Simulation summary

SrMo3O14P2 (space group P21/m), (100)-oriented surface, top layer Sr, then O | r2SCAN+U | perpendicular relaxation of the outermost strontium atoms away from the slab's central plane: -0.54 Å
ReThB4 (space group Cmmm), (110)-oriented surface, top layer 2 B, then Th | DFT (r2SCAN) | perpendicular relaxation of the outermost boron atoms away from the slab's central plane: -0.13 Å
Rh3Ni2La (space group P6/mmm), (0001)-oriented surface, top layer half a plane of LaNi2, then 3 Rh | DFT (r2SCAN) | perpendicular relaxation of the outermost lanthanum atoms away from the slab's central plane: -0.44 Å | perpendicular relaxation of the outermost nickel atoms away from the slab's central plane: -0.15 Å
LaOI (lanthanum oxyiodide) (space group P4/nmm), (001)-oriented surface, top layer I, then La | r2SCAN+rVV10 | perpendicular relaxation of the outermost iodine atoms away from the slab's central plane: 0.02 Å
Na2TmWO4(PO4) (space group Ibca), (001) surface, ending in 2 O over W | DFT (r2SCAN) | perpendicular relaxation of the outermost oxygen atoms away from the slab's central plane: -0.07 Å
Hf3Ba4S10 (space group I4/mmm), (100)-oriented surface, top layer Hf3Ba4S10, then Hf3Ba4S10 | r2SCAN+rVV10 | perpendicular relaxation of the outermost barium atoms away from the slab's central plane: -0.43 Å
CuSrF6 (space group R-3m), (10-10)-oriented surface, top layer F, then 2 F and SrCu | DFT (r2SCAN) | perpendicular relaxation of the outermost fluorine atoms away from the slab's central plane: 0.03 Å
GaNbO4 (gallium niobate) (space group C2/m), (001)-oriented surface, top layer 2 O, then Ga | DFT (r2SCAN) | perpendicular relaxation of the outermost oxygen atoms away from the slab's central plane: 0.02 Å
Na(CH4ON2)Cl·H2O (space group C2), (100)-oriented surface, top layer H, then H and N | r2SCAN+rVV10 | perpendicular relaxation of the outermost hydrogen atoms away from the slab's central plane: -0.49 Å
YCr2Si2 (space group I4/mmm), (101) surface, ending in half a plane of Y over Cr | DFT (r2SCAN) | perpendicular relaxation of the outermost yttrium atoms away from the slab's central plane: -0.26 Å
Ba3B2N4 (barium nitridoborate) (space group P212121), (011)-oriented surface, top layer half a plane of Ba2N2, then Ba | DFT (r2SCAN) | perpendicular relaxation of the outermost nitrogen atoms away from the slab's central plane: -0.14 Å | perpendicular relaxation of the outermost barium atoms away from the slab's central plane: -0.19 Å
WAs2 (tungsten diarsenide) (space group C2/m), (10-1)-oriented surface, top layer As, then As and W | DFT (r2SCAN) | perpendicular relaxation of the outermost arsenic atoms away from the slab's central plane: -0.10 Å